Calculated properties

- SiH3CH3 adsorbed on the Cp-precovered, Ni/Si-terminated NiSi(111) surface (1.9 Cp/nm²), lateral cell area: 1.54 nm²: rev-vdW-DF2 (remark: an adsorbed state may be short-lived) adsorbate C–H bond length 1.10 angstrom, adsorbate C–Si bond length 1.88 angstrom, d_max(Si-H) within the adsorbate 1.50 angstrom
- Ru(dmpd)2 adsorbed on Ru(0001), dmpd: 2,4-dimethylpentadienyl: rev-vdW-DF2 adsorbate C–H bond length 1.16 angstrom